| formula | system | method | remark | result |
|---|---|---|---|---|
| AlN(10-10), with one NH2 on each top Al and one H on each top N | surface N atom (bonded to H and Al, and to Mo of the adsorbate; level with the adsorbate-free surface's top heavy atom) beside the adsorbed product of the step N-H* + MoO2Cl2 → N-MoO2Cl* + HCl, coverage 1.08 per nm² | r2SCAN on r2SCAN+rVV10 geometries | the product may have lower forms | ground-state QTAIM charge of N -1.55 e; net Bader charge of the core-ionized nitrogen atom, core-hole charge included -1.35 e |
| bare (0001)-oriented β-Si₃N₄ surface | N atom (in C4H11NSi; bonded to 2 C and Si, and to Si of the surface) of reacted SiMe3(NMe2) (split into C4H11NSi (on N and Si), H (on N) and CH3 (on Si)), surface coverage 0.67 nm⁻² | r2SCAN on r2SCAN+rVV10 geometries | the surface is metastable, as it has a lower form; other products may be lower | ground-state QTAIM charge of N -1.63 e; net Bader charge of the core-ionized nitrogen atom, core-hole charge included -1.40 e; increase in the adsorbate's Bader electron population with the core hole (an overestimate of the charge transfer) 0.22 |